Calculated properties

* RhAsSe [P213]: r²SCAN+rVV10 density 8.10 g/cm³, energy above competing phases 10 meV/atom, cohesive energy 4.54 eV/atom [measured: RhAsSe (pyrite-type derivative): density = 8.16 g/cm³ (298 K, X-ray density)]